Calculated properties

An unsupported 0.55-nm-thick nanosheet with (001) faces, made of HfSi$_2$ (Cmcm, No. 63) (3-layer slab) was studied in r²SCAN, where its relaxed d_1,2 (top layer = 1) equals 1.809 Å and its relaxed d_2,3 (top layer = 1) equals 1.809 Å.